Rb2SiF6 [Fm-3m]; r2SCAN meta-GGA; stabilisation energy of the self-trapped hole relative to the delocalised hole 1.69 eV; depth of the hole polaron level 5.75 eV
rhombohedral AlO6Sr3Y [R-3c]; the learned potential PET-MAD, at its own relaxed structure and not DFT's; MLIP-relaxed volume 13.91 Å3/atom; MLIP formation energy (MLIP-relaxed structures) -3.274 eV atom⁻¹; ML-potential decomposition energy (negative if stable, all structures relaxed with the same potential) 47 meV per atom
orthorhombic KNO2 [Imm2]; HSE06 hybrid DFT; computed electronic band gap 4.44 eV
MoTe2 doped to 10^19.3 cm⁻³ with niobium and grown at 800 °C with the anion chemical potential a fraction 0.3 of the way from the anion-poor to the anion-rich limit; HSE06 defect energies with mass action (remark: in holes, at the solubility limit); log10 doping limit (cm⁻³) 21.03
monoclinic Ge2InO8Sb [C2/c]; r2SCAN meta-GGA; ρ 6.73 g cm⁻³; energy relative to competing phases 32 meV per atom; crystal binding energy relative to isolated atoms 4.69 eV atom⁻¹
monoclinic B2Ba2CaO6 [C2/m]; r2SCAN+U ΔSCF estimate; Eu²⁺ 5d level depth below the CBM (est.) 0.78 eV
silicon–germanium containing 18% germanium and 10^19.4 aluminum atoms/cm³, grown at 850 °C in a hydrogen ambient of 10^−3.5 bar; VASP (PBEsol with hybrid band edges); log10 of the hole concentration in cm⁻³ 19.40; log10 of the solubility limit in cm⁻³ 19.13; supersaturation Δμ 0.116 eV
trigonal AsInNiO6 [P312], (11-20) surface; HSE06, with the vacuum from r2SCAN+rVV10; ionisation potential at the HSE06 level 9.26 eV; EA (HSE06) 6.28 eV
tetragonal ordered Ca13Te0.5S13.5 [I4/mmm]; r2SCAN meta-GGA; enthalpy of formation -2.33 eV atom⁻¹
GaSe doped to 10^17.4 cm⁻³ with cadmium and grown at 900 °C in 10^−2.5 bar of hydrogen with the anion chemical potential a fraction 0.98 of the way from the anion-poor to the anion-rich limit; our DFT code (r2SCAN) (remark: in holes, at the solubility limit); log10 doping limit (cm⁻³) 17.52
tetragonal Cl2O4TcTl [I-4]; r2SCAN+rVV10; enthalpy of formation -1.05 eV atom⁻¹
rock-salt VH [Fm-3m], (110) surface; r2SCAN+rVV10; work function Φ 3.83 eV